Calculated properties

amorphous gallium-zinc oxide (5:1 Ga:Zn), O atom (of those within 4 Å) whose 1s level changes most at an O vacancy holding one H (charge -1; with two electrons trapped on metals) by r2SCAN (remark: such values missed their lab check; a learned potential made the glass; some sites include a lasting rearrangement of the glass) => mean absolute ¹⁷O NQCC (C_Q) of 27 oxygen sites 4.88 MHz, lowest absolute value of C_Q(¹⁷O) across 27 sites 2.08 MHz, upper end of the range of ¹⁷O C_Q magnitudes across 27 sites 6.75 MHz, 1σ width of the distribution of oxygen-17 quadrupolar coupling (C_Q) magnitudes over 27 sites 1.10 MHz, average absolute quadrupolar coupling constant C_Q of O-17, 4 sites bonded to 2 Ga 6.11 MHz, mean magnitude of the ¹⁷O quadrupolar coupling constant C_Q over the 4 sites coordinated by 2 Ga and 1 Zn 4.77 MHz
amorphous In-Zn oxide (In:Zn = 2:1), O atom (of those within 4 Å) whose 1s level changes most at interstitial H (charge -1) by HSE06 on r2SCAN geometries (remark: such values missed their lab check; a learned potential made the glass; some sites may ionize in a larger cell; some sites aren't minima in HSE06; some sites include a lasting rearrangement of the glass; most sites probably have a lower form) => mean absolute ¹⁷O NQCC (C_Q) of 33 oxygen sites 3.59 MHz, lowest absolute value of C_Q(¹⁷O) across 33 sites 1.21 MHz, upper end of the range of ¹⁷O C_Q magnitudes across 33 sites 5.91 MHz, 1σ width of the distribution of oxygen-17 quadrupolar coupling (C_Q) magnitudes over 33 sites 1.28 MHz, mean magnitude of the ¹⁷O quadrupolar coupling constant C_Q over the 4 sites coordinated by 2 In and 1 Zn 4.91 MHz, mean magnitude of the ¹⁷O quadrupolar coupling constant C_Q over the 4 sites coordinated by 2 In and 2 Zn 3.48 MHz
reduced-density amorphous InGaZnO4 (ρ = 5.24 g cm⁻³), O atom (of those within 4 Å) whose 1s level changes most at an O vacancy (charge +2) by r2SCAN (remark: such values missed their lab check; a learned potential made the glass; some sites aren't minima in HSE06; most sites include a lasting rearrangement of the glass) => mean absolute ¹⁷O NQCC (C_Q) of 35 oxygen sites 4.47 MHz, lowest absolute value of C_Q(¹⁷O) across 35 sites 1.90 MHz, upper end of the range of ¹⁷O C_Q magnitudes across 35 sites 7.07 MHz, 1σ width of the distribution of oxygen-17 quadrupolar coupling (C_Q) magnitudes over 35 sites 1.49 MHz, mean magnitude of the ¹⁷O quadrupolar coupling constant C_Q over the 3 sites coordinated by 2 In and 1 Ga 5.12 MHz
amorphous oxide with a metal composition of In:Ga:Zn = 3:1:1, O atom (of those within 4 Å) whose 1s level changes most at interstitial H (charge -1) by LAK on r2SCAN geometries (remark: such values missed their lab check; a learned potential made the glass; some sites aren't minima in HSE06; some sites include a lasting rearrangement of the glass; most sites probably have a lower form) => mean absolute ¹⁷O NQCC (C_Q) of 32 oxygen sites 3.59 MHz, lowest absolute value of C_Q(¹⁷O) across 32 sites 1.76 MHz, upper end of the range of ¹⁷O C_Q magnitudes across 32 sites 5.08 MHz, 1σ width of the distribution of oxygen-17 quadrupolar coupling (C_Q) magnitudes over 32 sites 0.97 MHz, mean magnitude of the ¹⁷O quadrupolar coupling constant C_Q over the 3 sites coordinated by 2 In and 1 Ga 4.33 MHz, mean magnitude of the ¹⁷O quadrupolar coupling constant C_Q over the 4 sites coordinated by 2 In and 1 Zn 3.98 MHz
amorphous gallium-zinc oxide (2:1 Ga:Zn), O atom (of those within 4 Å) whose 1s level changes most at interstitial H (charge -1) by r2SCAN (remark: such values missed their lab check; a learned potential made the glass; some sites include a lasting rearrangement of the glass; most sites probably have a lower form) => mean absolute ¹⁷O NQCC (C_Q) of 32 oxygen sites 4.39 MHz, lowest absolute value of C_Q(¹⁷O) across 32 sites 2.11 MHz, upper end of the range of ¹⁷O C_Q magnitudes across 32 sites 6.39 MHz, 1σ width of the distribution of oxygen-17 quadrupolar coupling (C_Q) magnitudes over 32 sites 1.27 MHz, mean magnitude of the ¹⁷O quadrupolar coupling constant C_Q over the 14 sites coordinated by 2 Ga and 1 Zn 4.80 MHz, mean magnitude of the ¹⁷O quadrupolar coupling constant C_Q over the 4 sites coordinated by 2 Ga and 2 Zn 2.60 MHz
amorphous oxide with a metal composition of In:Ga:Zn = 1:1:2, O atom (of those within 4 Å) whose 1s level changes most at an O vacancy holding one H (charge -1; with two electrons trapped on metals) by HSE06 on r2SCAN geometries (remark: such values missed their lab check; a learned potential made the glass; most sites may ionize in a larger cell; some sites include a lasting rearrangement of the glass; most sites are probably less stable than at charge +1) => mean absolute ¹⁷O NQCC (C_Q) of 29 oxygen sites 3.69 MHz, lowest absolute value of C_Q(¹⁷O) across 29 sites 1.21 MHz, upper end of the range of ¹⁷O C_Q magnitudes across 29 sites 5.60 MHz, 1σ width of the distribution of oxygen-17 quadrupolar coupling (C_Q) magnitudes over 29 sites 1.29 MHz, mean magnitude of the ¹⁷O quadrupolar coupling constant C_Q over the 3 sites coordinated by 1 Ga and 2 Zn 4.05 MHz, mean magnitude of the ¹⁷O quadrupolar coupling constant C_Q over the 3 sites coordinated by 1 Ga and 3 Zn 2.85 MHz
amorphous indium-gallium oxide (3:1 In:Ga), O atom (of those within 4 Å) whose 1s level changes most at an O vacancy (charge 0) by r2SCAN (remark: such values missed their lab check; a learned potential made the glass; some sites may ionize in a larger cell; some sites aren't minima in HSE06; some sites include a lasting rearrangement of the glass) => mean absolute ¹⁷O NQCC (C_Q) of 28 oxygen sites 3.86 MHz, lowest absolute value of C_Q(¹⁷O) across 28 sites 1.17 MHz, upper end of the range of ¹⁷O C_Q magnitudes across 28 sites 6.86 MHz, 1σ width of the distribution of oxygen-17 quadrupolar coupling (C_Q) magnitudes over 28 sites 1.68 MHz, mean magnitude of the ¹⁷O quadrupolar coupling constant C_Q over the 10 sites coordinated by 2 In and 1 Ga 5.06 MHz, mean magnitude of the ¹⁷O quadrupolar coupling constant C_Q over the 3 sites coordinated by 2 In and 2 Ga 2.42 MHz
amorphous In2O3 (a-In2O3), O atom (of those within 4 Å) whose 1s level changes most at an O vacancy (charge +2) by r2SCAN (remark: such values missed their lab check; a learned potential made the glass; some sites aren't minima in HSE06; some sites include a lasting rearrangement of the glass) => mean absolute ¹⁷O NQCC (C_Q) of 29 oxygen sites 3.81 MHz, lowest absolute value of C_Q(¹⁷O) across 29 sites 0.67 MHz, upper end of the range of ¹⁷O C_Q magnitudes across 29 sites 6.53 MHz, 1σ width of the distribution of oxygen-17 quadrupolar coupling (C_Q) magnitudes over 29 sites 1.64 MHz, average absolute quadrupolar coupling constant C_Q of O-17, 17 sites bonded to 3 In 4.81 MHz, average absolute quadrupolar coupling constant C_Q of O-17, 11 sites bonded to 4 In 2.40 MHz
amorphous oxide with a metal composition of In:Ga:Zn = 10:1:1, O atom (of those within 4 Å) whose 1s level changes most at an O vacancy holding one H (charge -1; with two electrons trapped on metals) by LAK on r2SCAN geometries (remark: such values missed their lab check; a learned potential made the glass; most sites may ionize in a larger cell; some sites aren't minima in HSE06; some sites include a lasting rearrangement of the glass; most sites are probably less stable than at charge +1) => mean absolute ¹⁷O NQCC (C_Q) of 23 oxygen sites 3.35 MHz, lowest absolute value of C_Q(¹⁷O) across 23 sites 0.58 MHz, upper end of the range of ¹⁷O C_Q magnitudes across 23 sites 5.77 MHz, 1σ width of the distribution of oxygen-17 quadrupolar coupling (C_Q) magnitudes over 23 sites 1.48 MHz, mean magnitude of the ¹⁷O quadrupolar coupling constant C_Q over the 4 sites coordinated by 2 In and 1 Ga 4.64 MHz, mean magnitude of the ¹⁷O quadrupolar coupling constant C_Q over the 4 sites coordinated by 2 In and 1 Zn 4.07 MHz
amorphous In-Ga oxide (In:Ga = 1:5), O atom (of those within 4 Å) whose 1s level changes most at an O vacancy holding one H (charge +1) by LAK on r2SCAN geometries (remark: such values missed their lab check; a learned potential made the glass; some sites aren't minima in HSE06; some sites include a lasting rearrangement of the glass) => mean absolute ¹⁷O NQCC (C_Q) of 24 oxygen sites 4.96 MHz, lowest absolute value of C_Q(¹⁷O) across 24 sites 1.72 MHz, upper end of the range of ¹⁷O C_Q magnitudes across 24 sites 6.46 MHz, 1σ width of the distribution of oxygen-17 quadrupolar coupling (C_Q) magnitudes over 24 sites 1.19 MHz, average absolute quadrupolar coupling constant C_Q of O-17, 11 sites bonded to 3 Ga 5.14 MHz, mean magnitude of the ¹⁷O quadrupolar coupling constant C_Q over the 10 sites coordinated by 1 In and 2 Ga 5.44 MHz
amorphous oxide with a metal composition of In:Ga:Zn = 1:3:6, O atom (of those within 4 Å) whose 1s level changes most at an O vacancy holding one H (charge -1; with two electrons trapped on metals) by LAK on r2SCAN geometries (remark: such values missed their lab check; a learned potential made the glass; some sites may ionize in a larger cell; some sites aren't minima in HSE06; some sites include a lasting rearrangement of the glass; most sites are probably less stable than at charge +1) => mean absolute ¹⁷O NQCC (C_Q) of 31 oxygen sites 3.23 MHz, lowest absolute value of C_Q(¹⁷O) across 31 sites 0.95 MHz, upper end of the range of ¹⁷O C_Q magnitudes across 31 sites 5.51 MHz, 1σ width of the distribution of oxygen-17 quadrupolar coupling (C_Q) magnitudes over 31 sites 1.34 MHz, mean magnitude of the ¹⁷O quadrupolar coupling constant C_Q over the 4 sites coordinated by 2 Ga and 1 Zn 4.28 MHz, mean magnitude of the ¹⁷O quadrupolar coupling constant C_Q over the 6 sites coordinated by 1 Ga and 2 Zn 4.39 MHz
amorphous oxide with a metal composition of In:Ga:Zn = 1:3:2, O atom (of those within 4 Å) whose 1s level changes most at an O vacancy (charge 0) by LAK on r2SCAN geometries (remark: such values missed their lab check; a learned potential made the glass; some sites include a lasting rearrangement of the glass) => ¹⁷O NQCC magnitude abs(C_Q), averaged over the 4 sites where it is bonded to 1 In, 2 Ga and 1 Zn 2.38 MHz, ¹⁷O NQCC magnitude abs(C_Q), averaged over the 3 sites where it is bonded to 1 In, 1 Ga and 1 Zn 4.74 MHz